Simulation summary

## a free-standing (001) film of 6 cation layers cut from polar orthorhombic (Pca21) HfO2, polar axis c, with 1 × (O replaced by 2 F) on each face per 26 Å² cell, faces named by its polarization as cut
one-shot HSE06 on r²SCAN+rVV10 orbitals and geometries results
remark: not checked against measurements; the film left that phase as it relaxed, and what it became depends on the search
excess energy normalised to surface area, averaged over both sides, taking the crystal and free HF and H<sub>2</sub>O at 0 K as zero: -0.221 J/m²
excess energy over the bulk monoclinic (P21/c) polymorph and free HF and H<sub>2</sub>O molecules at 0 K: 11.5 meV per cation

## a free-standing (001) film of 8 cation layers cut from polar orthorhombic (Pca21) ZrO2, polar axis c, with 2 H2O taken up on each face per 27 Å² cell, faces named by its polarization as cut
HSE06 on r²SCAN+rVV10 geometries results
remark: not checked against measurements; the film left that phase as it relaxed, and what it became depends on the search
surface excess energy per unit area relative to the parent crystal and gaseous H<sub>2</sub>O at 0 K, averaged over both sides: -0.203 J/m²
energy with respect to the bulk monoclinic (P21/c) phase and isolated H<sub>2</sub>O at 0 K: 20.4 meV per cation

## polar o-phase (Pca21) Hf<sub>0.5</sub>Zr<sub>0.5</sub>O<sub>2</sub> (111) film with 5 layers of metal ions and vacuum on both sides, polar axis c, Hf and Zr in alternate planes, with 4 × (O replaced by 2 F) on each face per 45 Å² cell
PBEsol on r²SCAN+rVV10 geometries results
remark: not checked against measurements; includes the effect of the field from its faces' net charge
excess energy normalised to surface area, averaged over both sides, taking the crystal and free HF and H<sub>2</sub>O at 0 K as zero: -0.932 J/m²
excess energy over the bulk monoclinic (P21/c) polymorph and free HF and H<sub>2</sub>O molecules at 0 K: -208.9 meV per cation